## tetragonal Rb2TiIBr5 (I4mm, tetragonal)
hybrid DFT (HSE06) results
calculated least direct gap: 2.16 eV
calculated band gap with spin-orbit coupling: 1.90 eV
calculated least direct gap with spin-orbit coupling: 1.92 eV

## Ti2Pd3Cu4 (C2/m)
DFT (r2SCAN) results
field gradient Vzz (Ti): 1.77 ×10²¹ V/m²
field gradient's asymmetry (Ti): 0.01
quadrupole coupling size (Ti): 10.6 MHz
highest NQR line (Ti): 2.27 MHz

## SrZnAsO (P-3m1)
DFT (r2SCAN) results
gap slope with pressure: 6.2 meV/GPa
calculated gap slope with log volume: -0.45 eV
calculated least direct gap slope with log volume: -0.45 eV
hydrostatic bulk modulus: 72.8 GPa

## hexagonal SrPd2Ge (P6_3/mmc, hexagonal)
DFT (r2SCAN) results
width of hyperbolic range: 0.76 eV
mean interband ε2 from 800 to 2500 nm: 5.3

## monoclinic Sr3In2Ga4 (C2/m, monoclinic)
DFT (r2SCAN) results
interband ε2 (3 eV): 14
interband ε2 (5 eV): 5.5

## hexagonal ZrP (P63/mmc)
DFT (r2SCAN) results
mean Bader basin volume (Zr): 13.6 Å³
mean Bader basin volume (P): 23.8 Å³

## monoclinic La2Cu7In3 (P2/m, monoclinic)
DFT (r2SCAN) results
field gradient Vzz (La): 3.32 ×10²¹ V/m²
field gradient's asymmetry (La): 0.51
quadrupole coupling size (La): 16.5 MHz
highest NQR line (La): 3.44 MHz

## tetragonal CaY3Co8P8 (P4/mmm, tetragonal)
DFT (r2SCAN) results
states at the Fermi level: 0.37 per eV per atom

## tetragonal Cu3SbTe4 (I-42m, tetragonal)
r2SCAN+rVV10 results
mean Bader basin volume (Cu): 16.7 Å³
mean Bader basin volume (Sb): 29.6 Å³
mean Bader basin volume (Te): 34.9 Å³

## monoclinic Na2Ag2ThSe4 (C2/m, monoclinic)
r2SCAN+rVV10 results
calculated least direct gap: 1.46 eV
calculated band gap with spin-orbit coupling: 1.45 eV

## orthorhombic Yb3Ir3Ga8 (Immm, orthorhombic)
DFT (r2SCAN) results
net moment: 0.04 μB/atom

## Ca2Co2Rh3B4 (Fmmm)
DFT (r2SCAN) results
bulk modulus: 171 GPa

## tetragonal Mg5Pd4Zn (P4/mmm, tetragonal)
DFT (r2SCAN) results
electrons per atom (filled shells, Pd 4d): 9.7
band centre from the Fermi level (filled shells, Pd 4d): -3.24 eV
electrons per atom (filled shells, Zn 3d): 10
band centre from the Fermi level (filled shells, Zn 3d): -7.61 eV

## tetragonal La2Pd4GeSi3 (P-4m2, tetragonal)
DFT (r2SCAN) results
electrons per atom (filled shells, Ge 4s): 1.4
band centre from the Fermi level (filled shells, Ge 4s): -8.86 eV
electrons per atom (filled shells, Ge 4p): 2.7
band centre from the Fermi level (filled shells, Ge 4p): -3.36 eV
electrons per atom (filled shells, Si 3p): 2.8
band centre from the Fermi level (filled shells, Si 3p): -3.16 eV

## CaLa3Si8 (P-4m2)
DFT (r2SCAN) results
elastic constant (C11): 115 GPa
elastic constant (C12): 38.3 GPa
elastic constant (C13): 57.6 GPa
elastic constant (C33): 177 GPa
elastic constant (C44): 46.6 GPa
elastic constant (C66): 42.1 GPa

## tetragonal SrAg2Ge2 (I4/mmm, tetragonal)
DFT (r2SCAN) results
mean Bader charge (Sr): 1.41 e
mean Bader charge (Ag): -0.26 e
mean Bader charge (Ge): -0.45 e

## triclinic C16H12Cl2CoN8 (P-1, triclinic)
r2SCAN+rVV10 results
elastic constant (C45): 1.0 GPa
elastic constant (C46): -0.1 GPa
elastic constant (C56): 0.0 GPa

## trigonal LiRhTeO6 (P-31c, trigonal)
DFT (r2SCAN) results
calculated band gap: 0.00 eV

## orthorhombic Mn3Sn (Pmmn, orthorhombic)
DFT (r2SCAN) results
field gradient Vzz (Sn): -3.63 ×10²¹ V/m²
field gradient's asymmetry (Sn): 0.17

## NiSbAs (Pmn21)
DFT (r2SCAN) results
bulk modulus: 108 GPa

## CsYbTe4 (P4/nbm)
r2SCAN+rVV10 results
plasma frequency: 1.42 eV
rms Fermi velocity: 1.96 ×10⁵ m/s
resistivity times mean free path: 80.6 ×10⁻¹⁶ Ω m²
lowest plasma frequency: 0.05 eV
highest plasma frequency: 1.74 eV
resistivity times mean free path along best axis: 53.8 ×10⁻¹⁶ Ω m²

## cubic V2MnRu (Fm-3m, cubic)
DFT (r2SCAN) results
states at the Fermi level per eV per atom of its element (V 3d): 0.76
states at the Fermi level per eV per atom of its element (Mn 3d): 0.55
states at the Fermi level per eV per atom of its element (Ru 4d): 0.59

## orthorhombic BaHgSnS4 (Pnn2, orthorhombic)
r2SCAN+rVV10 results
electron mass (along c): 0.26 m_e
electron mass (along b): 0.53 m_e
electron mass (along a): 0.60 m_e

## monoclinic Ca2Ag3Sn2 (C2/m, monoclinic)
DFT (r2SCAN) results
elastic constant (C44): 33.9 GPa
elastic constant (C55): 22.0 GPa
elastic constant (C66): 24.7 GPa
elastic constant (C15): 3.2 GPa
elastic constant (C25): -6.8 GPa
elastic constant (C35): 6.7 GPa